First-principles data

With r²SCAN+rVV10, we obtain for the reaction Ta-N + H2 → Ta-H + H-N of one molecule with one Ta-N bond in Ta3N5 with an amorphous structure (at one 2.01 Å bond picked as typical, with the attacked Ta bonded to 6 N, and the leaving N to 4 Ta at angles of 87°, 94° and 152° to the bond, in the product) (remark: a learned potential made the glass; other bonds change too; the attacked bond doesn't fully break) a Bader effective charge of the Ta being attacked of 2.49 e, a leaving N Bader charge of -1.50 e, a Bader charge of the molecule-derived attacking H of -0.45 e and an AIM charge on the hydrogen atom being transferred of 0.38 e.
With r²SCAN+rVV10, we obtain for the reaction Ta-O + HBr → Ta-Br + H-O of one molecule with one Ta-O bond in Ta2O5 with an amorphous structure (at one 1.81 Å bond picked as typical, with the attacked Ta bonded to 5 O, and the leaving O to 2 Ta at an angle of 141° to the bond, in the product) (remark: a learned potential made the glass; other bonds change too; the molecule splits at another bond first; the attacked bond doesn't fully break; the search may have missed a lower form) a Bader effective charge of the Ta being attacked of 2.83 e, a leaving O Bader charge of -1.30 e, a QTAIM charge of the molecule's Br atom of -0.52 e and an AIM charge on the hydrogen atom being transferred of 0.66 e.